Calculated properties

PBEsol run on silver aluminum telluride (AgAlTe₂) (P4̄m2) finished: B_0 = 51 GPa
MACE-MPA-0 (machine-learned potential) run on MnCo₅Ni₂ (I4/mmm) finished: B_0 = 186 GPa
PBEsol run on Al₄NPAs₂ (P4̄m2) finished: B_0 = 93 GPa
MACE-MPA-0 (machine-learned potential) run on MgHfAu₄Zn₂ (P4/mmm) finished: B_0 = 107 GPa
SevenNet-l3i5 (machine-learned potential) run on ZnHfO₃ (R3c) finished: B_0 = 146 GPa
HSE06 run on KCaYF₆ (P6̄) finished: B_0 = 75 GPa
Stillinger-Weber (force field) run on Zn₂Hg₂SSeTe₂ (Cmm2) finished: B_0 = 62 GPa
PBEsol run on Cs₂MoBr₅ (P4/mmm) (remark: not the ground state) finished: B_0 = 12 GPa
HSE03 run on NbVAu₂ (P4/mmm) finished: B_0 = 191 GPa
SG4 run on Hg₂SnSiAs₄ (I4̄) finished: B_0 = 61 GPa
PBEsol run on LaPtAs (P-6m2) finished: B_0 = 113 GPa
PET-OMAD-S (machine-learned potential) run on ScInSe₃ (P2₁/m) finished: B_0 = 30 GPa
PBEsol run on V₂Ru₃Zn (P4/mmm) finished: B_0 = 246 GPa
PBEsol run on Fr₄K₂I₅Br (C2/m) finished: B_0 = 11 GPa
SevenNet-l3i5 (machine-learned potential) run on SrTiIrGa (F-43m) finished: B_0 = 120 GPa
PBEsol run on In3Ga2AlSb6 (Pmm2) finished: B_0 = 45 GPa
PET-OMat-S (machine-learned potential) run on InSbSnS (R3m) finished: B_0 = 26 GPa
PET-OMat-S (machine-learned potential) run on ScTiCu₄In₂ (P4/mmm) finished: B_0 = 103 GPa
PBEsol run on BaAgSn (P6₃/mmc) finished: B_0 = 41 GPa
PBEsol run on MnSnF₆ (Fm3̄m) (remark: not the ground state) finished: B_0 = 78 GPa
PET-OMat-S (machine-learned potential) run on PdSiGe (Pmn2₁) finished: B_0 = 112 GPa
PET-OMat-S (machine-learned potential) run on WVC₂ (P6̄) finished: B_0 = 299 GPa
PET-OMat-S (machine-learned potential) run on Ga₄Te₅Se (P1) finished: B_0 = 22 GPa
HSE06 run on Ta₂NbN₃ (P6̄2c) finished: B_0 = 329 GPa